DFT results

monoclinic YP₅ (P2₁/m), +0.8% uniaxial strain parallel to [010] by MACE-MPA-0 (machine-learned potential) => V/N 21 Å3/atom
monoclinic BeMg₃SeTe₂S (Cm) by r²SCAN => V/N 26 Å3/atom
tetragonal NiRhAl₂ (I4̄m2) by r²SCAN => V/N 13 Å3/atom
hexagonal VPdNi (P6̄m2) by HISS => V/N 13 Å3/atom